{"formula": "Y2ZnNiSe5", "sg": "P-3m1", "xc": "r2SCAN+rVV10", "average volume per atom [Å3/atom]": 24.1}
{"formula": "RbAgFeF6", "sg": "I-4m2", "xc": "r2SCAN+U", "shear modulus μ [GPa]": 27, "E [GPa]": 70}
{"formula": "MnPdAs", "sg": "Pnma", "xc": "DFT (r2SCAN)", "shear modulus μ [GPa]": 24, "E [GPa]": 68}
{"formula": "Cs2PbSn", "sg": "C2/c", "xc": "r2SCAN+rVV10", "average volume per atom [Å3/atom]": 48.0}
{"formula": "MgAl2SiO6", "sg": "C2", "xc": "DFT (r2SCAN)", "total magnetic moment per atom [Bohr magnetons per atom]": 0.00}
{"formula": "Zr4TaB2", "sg": "Pm", "xc": "DFT (r2SCAN)", "average volume per atom [Å3/atom]": 17.0}
{"formula": "ScVAsSe2", "sg": "P21/m", "xc": "r2SCAN+rVV10", "maximum magnetic moment on an individual atom [μB]": 2.36, "J_s [T]": 0.00, "absolute value of the spin polarization at E_F [%]": 0.00, "FM stabilisation energy against the most favourable competing order [meV per magnetic atom]": -93}
{"formula": "Nb2O2BrF5", "sg": "P-1", "xc": "rev-vdW-DF2", "total magnetic moment per atom [Bohr magnetons per atom]": 0.00}
{"formula": "Mg2V3S5", "sg": "C2/m", "xc": "DFT (r2SCAN)", "shear modulus μ [GPa]": 58, "E [GPa]": 144}
{"formula": "Sr2AlSbO5", "sg": "Pna21", "xc": "DFT (r2SCAN)", "ρ_calc [g/cm3]": 4.79, "energy relative to the most stable decomposition products [meV per atom]": 71, "cohesive energy [eV/atom]": 5.37}
{"formula": "Y11VB18O3", "sg": "P3m1", "xc": "DFT (r2SCAN)", "total magnetic moment per atom [Bohr magnetons per atom]": 0.00}
{"formula": "Na2CoAlO4", "sg": "Pc", "xc": "DFT (r2SCAN)", "incompressibility [GPa]": 84}
{"formula": "marcasite CoS2", "case": "(110)-oriented surface", "xc": "r2SCAN+rVV10", "surface formation energy [J/m2]": 0.86}
{"formula": "ZnFeAl2Te6", "sg": "P2", "xc": "r2SCAN+rVV10", "total magnetic moment per atom [Bohr magnetons per atom]": 0.01}
{"formula": "Cu5V2O9", "sg": "P-6m2", "xc": "r2SCAN+U, by a search for non-collinear orders", "total magnetic moment allowing for noncollinear order [μB per formula unit]": 0.00}
{"formula": "Mn7Fe16O32", "sg": "P-1", "xc": "r2SCAN+U", "E_FM − E_min (minimum over collinear and non-collinear orders) [meV per magnetic atom]": 200}
{"formula": "Zn3Au2F12", "sg": "P-1", "xc": "the learned potential PET-MAD, at its own relaxed structure and not DFT's", "volume after relaxation with a machine learning potential [Å3/atom]": 13.87, "formation energy from a machine learning potential at its own optimized geometries [eV/atom]": -1.879, "machine-learned force field energy above the hull of competing phases at MLFF-optimised geometries [meV per atom]": 64}
{"formula": "B6Se", "sg": "R-3m", "xc": "DFT (r2SCAN)", "ρ_calc [g/cm3]": 3.59, "energy relative to the most stable decomposition products [meV per atom]": 9, "cohesive energy [eV/atom]": 5.77}
{"formula": "NiAl3SiN5", "sg": "P42mc", "xc": "DFT (r2SCAN)", "average volume per atom [Å3/atom]": 10.1}
{"formula": "TlCu3Ti2Se5", "sg": "Cmcm", "xc": "DFT (r2SCAN)", "total magnetic moment per atom [Bohr magnetons per atom]": 0.00}
{"formula": "Ca5Zr3Ge7TeO28", "sg": "P2/m", "xc": "DFT (r2SCAN)", "total magnetic moment per atom [Bohr magnetons per atom]": 0.00}
{"formula": "Fe2GaC", "sg": "P63/mmc", "xc": "DFT (r2SCAN)", "maximum magnetic moment on an individual atom [μB]": 1.62, "J_s [T]": 0.00, "absolute value of the spin polarization at E_F [%]": 0.00, "FM stabilisation energy against the most favourable competing order [meV per magnetic atom]": -57.3}
{"formula": "CoGaTaS5", "sg": "P3m1", "xc": "r2SCAN+rVV10", "average volume per atom [Å3/atom]": 17.7}
{"formula": "AlVO(BO3)", "sg": "P21/c", "xc": "r2SCAN+DMFT at 600 K, paramagnetic", "largest equal-time local moment along one axis in DMFT [μB]": 3.01, "maximum single-axis long-lived local moment of the paramagnetic phase from DMFT [μB]": 2.94, "DMFT band gap in the paramagnetic phase [eV]": 3.5}